Calculated properties

Formula, Symmetry, Theory, Mean net atomic charge of Co from Bader analysis [e], Mean net atomic charge of Rh from Bader analysis [e]
Co7Rh3, "C2/m, #12", DFT (r2SCAN), 0.22, -0.52